{"formula": "tetragonal Ni2PdTa", "sg": "P4/nmm", "xc": "r²SCAN", "shear modulus [GPa]": 94, "E-modulus [GPa]": 249}
{"formula": "ZrTaOs2", "sg": "Fm-3m", "xc": "r²SCAN", "shear modulus [GPa]": 67, "E-modulus [GPa]": 185}